Calculated properties

Task: estimate the r²SCANh result for CaSnS3O12 in R3.
Answer: theoretical electronic band gap 4.68 eV

Task: estimate the HSE06 result for LiAgZnSiO4 in I-4.
Answer: theoretical electronic band gap 2.87 eV

Q: What does r²SCAN give for MgTiN2 (magnesium titanium nitride) in Fd-3m?
A: The r2SCAN-calculated ε_inf is 11.26.

Task: estimate the HSE06 result for Ta2SbO6F3 in I222.
Answer: theoretical electronic band gap 5.29 eV

Task: estimate the r²SCAN result for Hf4SiC2 in Cmcm.
Answer: magnetization M 0.00 Bohr magnetons per atom

Q: What does r²SCAN+rVV10 give for the (110) ThSr4O4N surface in I4/mmm?
A: The γ_surf is 0.74 J m-2.

Task: estimate the r²SCAN+rVV10 result for the (010) surface of Y2C2Te in Pnma.
Answer: E_vac − EF 3.58 eV

Q: What does r²SCAN give for the (100) W3TaZn4Ba8O24 surface in Pm-3m?
A: The γ_surf is 1.06 J m-2.

Task: estimate the r²SCAN result for V16N17 (vanadium nitride) in P1.
Answer: bulk modulus B 331 GPa

Task: estimate the r²SCAN result for intermetallic Hf10Ga4Sn3 in P31m (no spin).
Answer: mass per unit volume 11.61 g/cm3, cohesive energy 5.44 eV/atom and DOS at EF 0.835 per eV per atom

Q: What does HSE06 give for Sc2TeS2 in R-3m?
A: The theoretical electronic band gap is 1.83 eV.

Q: What does r²SCAN give for a (100)-oriented surface of Hf5Ta2N10 (hafnium tantalum nitride) in C2/m?
A: The γ_surf is 1.02 J m-2.

Q: What does r²SCAN give for VCrB3 (vanadium chromium boride) in Cmcm?
A: The E_form is -0.58 eV/atom.

Q: What does r²SCAN give for Sr4Zr3Ti3O16 (strontium zirconium titanium oxide) in C2?
A: The modulus of rigidity is 63 GPa and the elastic modulus is 167 GPa.

Task: estimate the r²SCAN+rVV10 result for Th2Ba2LiONF8 in I-4m2.
Answer: bulk modulus B 106 GPa

Q: What does r²SCAN+D4 give for AgBiI4 in P2/c?
A: The E_form is -0.44 eV/atom.

Task: estimate the r²SCAN result for intermetallic Pd3Tl in Pmm2.
Answer: modulus of rigidity 37 GPa and elastic modulus 102 GPa

Task: estimate the r²SCAN result for a (102)-oriented surface of AgTaF6 (silver tantalum fluoride) in P42/mcm.
Answer: γ_surf 0.15 J m-2

Task: estimate the r²SCAN result for Cs2PtI6 (cesium platinum iodide) in Fm-3m.
Answer: mass per unit volume 5.25 g/cm3, energy relative to the most stable decomposition products -77 meV per atom and cohesive energy 2.59 eV/atom

Task: estimate the r²SCAN result for Sc3Ti5N5 (scandium titanium nitride) in C2/m.
Answer: magnetization M 0.00 Bohr magnetons per atom

Q: What does r²SCAN give for intermetallic TaWSn in P4/nmm?
A: The E_form is 0.17 eV/atom.

Task: estimate the r²SCAN result for BaSnAs2 (barium tin arsenide) in C2/c.
Answer: magnetization M 0.00 Bohr magnetons per atom

Q: What does r²SCAN give for Sc7W9C16 (scandium tungsten carbide) in R-3m?
A: The magnetization M is 0.00 Bohr magnetons per atom.

Task: estimate the r²SCAN result for CuBiOS in P4/nmm.
Answer: magnetization M 0.00 Bohr magnetons per atom